First-principles data

r2SCAN with HSE06 band edges gives AuBe on amorphous HfO2 (remark: a learned potential made the glass; doubtful) a hole injection barrier of 4.11 eV.
r2SCAN with HSE06 band edges predicts that the Sc₃Ti–a-HfO₂ interface (remark: a learned potential made the glass; doubtful) has a hole injection barrier of 4.57 eV.
r2SCAN with HSE06 band edges predicts that Mn on amorphous ZrO2 (remark: a learned potential made the glass; doubtful) has a hole injection barrier of 3.71 eV.
r2SCAN with HSE06 band edges predicts that the Tc₃Ir–a-ZrO₂ interface (remark: a learned potential made the glass; doubtful) has a hole injection barrier of 3.49 eV.
r2SCAN with HSE06 band edges predicts that the OsW–a-SiO₂ interface (remark: a learned potential made the glass; doubtful) has a hole injection barrier of 4.90 eV.
r2SCAN with HSE06 band edges gives the Ti₃Sr–a-SiO₂ interface (remark: a learned potential made the glass; doubtful) a hole injection barrier of 6.59 eV.
r2SCAN with HSE06 band edges predicts that the AlCo–a-HfO₂ interface (remark: a learned potential made the glass; doubtful) has a hole injection barrier of 4.12 eV.
r2SCAN with HSE06 band edges gives the FeNi–a-SiO₂ interface (remark: a learned potential made the glass; doubtful) a hole injection barrier of 4.88 eV.
r2SCAN with HSE06 band edges gives the Ta₃La–a-HfO₂ interface (remark: a learned potential made the glass; doubtful) a hole injection barrier of 4.61 eV.
r2SCAN with hybrid band edges predicts that the gallium nitride–a-AlHoO₃ interface (remark: a learned potential made the glass; 4f levels left out) has a valence band offset (barrier for holes from GaN into AlHoO₃) of 1.36 eV.
r2SCAN with HSE06 band edges gives SrTl on amorphous HfO2 (remark: a learned potential made the glass; doubtful) a hole injection barrier of 4.54 eV.
r2SCAN with HSE06 band edges predicts that the calcium monosilicide–a-ZrO₂ interface (remark: a learned potential made the glass; doubtful) has a hole injection barrier of 4.34 eV.
r2SCAN with HSE06 band edges gives the AlW–a-ZrO₂ interface (remark: a learned potential made the glass; doubtful) a hole injection barrier of 4.28 eV.
r2SCAN+rVV10 with HSE06 band edges gives Cmcm CrB(010) on R-3m Bi2Se3(0001) (remark: this method failed a lab check: a barrier's change between two metals on one substrate) a hole injection barrier of 0.867 eV.
r2SCAN with hybrid band edges predicts that the 4H-SiC–a-Mg₀.₅Y₀.₅O₁.₀₇N₀.₁₂ interface (remark: a learned potential made the glass) has a valence band offset (barrier for holes from 4H-SiC into Mg₀.₅Y₀.₅O₁.₀₇N₀.₁₂) of 1.37 eV.
r2SCAN with HSE06 band edges predicts that the AuTi–a-ZrO₂ interface (remark: a learned potential made the glass; doubtful) has a hole injection barrier of 4.02 eV.